Computed values

Calculations on HfTa$_{3}$Sb$_{4}$ (R3, No. 146) with PET-OMat-S (machine-learned potential) yield an incompressibility of 131 GPa.
Calculations on the (0001) surface plane of Cs2ThI6 (No. 164) (20.5 Å thick film) with HISS yield an ionization potential (IP) of 6.86 eV.
Calculations on a (0 1 0)-oriented surface of B$_{3}$PAsSb (Cm, No. 8) (3.4 Å thick film) with PBEsol yield an electron affinity of 4.31 eV.
With HSE06, we obtain for the (110) surface of rutile MgF2 (P42/mnm) (16.4 Å film) a mean nearest-neighbour (NN) spacing of 1.963 Å, a film thickness measured between the outermost atomic centers of 15.73 Å and a closest atom–atom distance of 1.894 Å.